Calculated properties

## BaCaMo4O8 (Amm2), +3.6% uniaxial strain along [001]
DFT (PBEsol) results
volume: 11.8 Å³ per atom